Calculated properties

Within PET-MAD-S 1.6 (machine-learned potential), KTl2AgH4 (Imm2) (remark: doubtful: the cell and its end members may not have kept one structure) is found to have an energy of mixing from Tl3AgH4 and K3AgH4 in the Imm2 structure of -21.44 meV/atom.
A neutral missing Nb atom (VNb) in Ta2NbC3 (P-3m1) (48-site supercell, all Δμ = 0 relative to the elemental phases) was studied in SG4 (remark: doubtful: it includes the strain energy of another functional's geometry), where its defect formation energy equals 5.21 eV.